Simulation summary

[LDA] Cs3PS3 in R3m, neutral P-on-S antisite defect, supercell size: 28 atoms: total spin magnetic moment of the cell = 1 Bohr magnetons, maximum local spin moment = 0.394 Bohr magnetons
[PBEsol] CrSbSe3 in Pnma, Ti on the Cr site, site fraction 1/8 (remark: doubtful: the moment doesn't fit the electron count, so bands are partly filled on this k-mesh): total spin magnetic moment of the cell = 21.56 Bohr magnetons, maximum local spin moment = 2.886 Bohr magnetons
[r2SCAN+rVV10] MnNaRb2H6 in P-3m1, neutral Mn vacancy, supercell size: 60 atoms: total spin magnetic moment of the cell = 13 Bohr magnetons
[PBEsol] vacancy-ordered double perovskite ZrCs2Cl6, neutral Zr vacancy, supercell size: 36 atoms: total spin magnetic moment of the cell = 2 Bohr magnetons, maximum local spin moment = 0.293 Bohr magnetons
[PBEsol] LiH3Se2O6 in P1, neutral H vacancy (site 2 of 3), supercell size: 72 atoms (remark: doubtful: it relaxed to a cell whose proportions differ from the given one's by over 8%): total spin magnetic moment of the cell = 1 Bohr magnetons, maximum local spin moment = 0.276 Bohr magnetons
[LDA] PbC2N2S2 in C2/c, neutral native N interstitial, supercell size: 28 atoms: total spin magnetic moment of the cell = 1 Bohr magnetons, maximum local spin moment = 0.296 Bohr magnetons
[PBEsol] rhombohedral LaAlO3 in R-3c, Ni substituting for Al, 25% Ni: total spin magnetic moment of the cell = 1 Bohr magnetons, maximum local spin moment = 0.767 Bohr magnetons
[TASK] SnLi2GeS4 in Cm, Sb on the Ge site, site fraction 1/4: total spin magnetic moment of the cell = 1 Bohr magnetons, maximum local spin moment = 0.190 Bohr magnetons